Calculated properties

crystal, space group, functional, conduction-band effective mass [m_0]
CuNaPS4, #140, DFT (r2SCAN), 1.20
C14H18CoN12O8, P-1, r²SCAN+rVV10, 20.00
Li2MgPt2O6, C2/m, DFT (r2SCAN), 2.40
RuNaF5, #15, DFT (r2SCAN), 37.00
NaIF4, #140, DFT (r2SCAN), 1.30
La2BaS4, #122, r²SCAN+rVV10, 0.75
C4H8N2NiO6, P21/c, r²SCAN+U+rVV10, 6.30
RuBiBa2O6, #225, DFT (r2SCAN), 3.00
Ta3SBr7, #8, r²SCAN+rVV10, 3.00
BaAgSb, P63/mmc, r²SCAN+rVV10, 0.30
TaPbNaO5, #15, DFT (r2SCAN), 0.37
N2H8ReI6, #128, r²SCAN+rVV10, 1.10